FePdP (P4/nmm) was studied in DFT-r2SCAN, where its cell parameter a equals 3.603 Å, its lattice parameter c equals 5.868 Å, its ρ equals 8.423 g/cm³ and its average nearest-neighbor distance equals 2.248 Å.